Calculated properties

Task: estimate the r2SCAN+U result for K2Ti5O11 [C2/m].
Answer: bulk modulus 62 GPa

Task: estimate the r2SCAN result for CaZnGaAs2 [R-3m].
Answer: magnetic moment 0.0 μB per atom

Q: What does r2SCAN give for Sc5As4Se [I4/m]?
A: The formation energy is -1.7 eV per atom.

Q: What does r2SCAN+rVV10 give for IST (In3SbTe2) [Immm]?
A: The shear modulus is 27 GPa and the Young's modulus is 68 GPa.

Task: estimate the r2SCAN result for KMgAsO4 [P63].
Answer: volume 16 Å³ per atom

Task: estimate the G0W0 with spin-orbit coupling result for NaLiCa4Sb2O2 [I4/mmm].
Answer: computed band gap 1.6 eV

Q: What does r2SCAN+rVV10 give for the (001) surface of chalcopyrite CdSnAs2 [I-42d]?
A: The surface energy is 0.8 J/m².

Q: What does r2SCAN+rVV10 give for LuPt2CdBi2 [I-42d]?
A: The magnetic moment is 0.0 μB per atom.